r2SCAN run on Ir3Ta (Pm-3m), (111)-oriented surface, L12 structure, 15.7 Å slab, relaxed in the 1×1 cell, cut between atomic planes 2.25 Å apart, with Ir and Ta outermost on both sides, for the outermost Ir atom finished: z − z_bulk (z along the outward surface normal) = -0.06 Å, in-plane displacement from the bulk position = 0.03 Å, QTAIM atomic charge = -0.60 e, nearest Ir–Ta separation = 2.627 Å
r2SCAN run on silica (P41212), (001)-oriented surface, α-cristobalite structure, 20.7 Å slab, relaxed in the 1×1 cell, cut between atomic planes 0.79 Å apart, with O outermost on both sides, for the O atom 1.58 Å below the outermost atom (remark: may depend on the slab's thickness; the slab may have begun to change phase, so it may depend on the thickness) finished: z − z_bulk (z along the outward surface normal) = -0.77 Å, in-plane displacement from the bulk position = 1.12 Å, QTAIM atomic charge = -1.63 e, nearest O–Si separation = 1.606 Å
r2SCAN run on zirconium trialuminide (I4/mmm), (110)-oriented surface, D023 structure, 17.0 Å slab, relaxed in the 1×1 cell, a cut that shares one atomic plane's atoms between the two sides, with Al outermost on both sides, for the Al atom 1.07 Å below the outermost atom (remark: r2SCAN probably overstates the clean faces' magnetism) finished: z − z_bulk (z along the outward surface normal) = 0.11 Å, in-plane displacement from the bulk position = 0.02 Å, QTAIM atomic charge = -0.24 e, minimum Al-Al distance = 2.766 Å
PBEsol run on Co (P63/mmc), step along [0001] on the (10-10) surface, unreconstructed, terrace ending in a close pair of planes, one layer high, from the vicinal (2-1-10) surface with terraces 3.7 Å wide, second lowest-energy edge termination in PBEsol, whose least coordinated atom is Co with 5 neighbours, for the Co atom with 5 neighbours within 2.92 Å finished: displacement Δz from the ideal bulk site along the outward normal of the vicinal surface = -0.21 Å, average bond length change relative to bulk = -4.4 %, mean energy of the filled d states (E_F set to zero) = -2.04 eV, site-resolved magnetic moment = 1.91 μ_B